Simulation summary

1. β-Si3N4(0001) with 6.0 NH2 and 6.0 NH per nm², etch step (*N)2(*NH)SiH + HCl(g) → (*N)2(*NH)SiCl + H2(g) (HCl replacing H), 1.50 nm² cell: transition-state theory on HSE06-D3(BJ)//r²SCAN+rVV10 with a ωB97M-V cluster correction (remark: r2SCAN+rVV10 missed its lab check on barriers; a higher saddle may lie on the way; a proton is already shared or passed in the adsorbed state) log10 of the rate constant of crossing the barrier in s⁻¹ (from the adsorbed state, 25 °C) -18.8, log10 of the rate constant of crossing the barrier in s⁻¹ (from the adsorbed state, 250 °C) -4.9, log10 of the rate constant of crossing the barrier in s⁻¹ (from the adsorbed state, 600 °C) 2.6
2. gas-phase dissociative ionization e⁻ + Co(CO)2(NO)(py) → Co(CO)(NO)(py)⁺ + CO + 2 e⁻, py: pyridine: B2GP-PLYP-D3(BJ)//ωB97X-D3(BJ) (remark: not checked against measurements) thermochemical threshold energy at 0 K 7.81 eV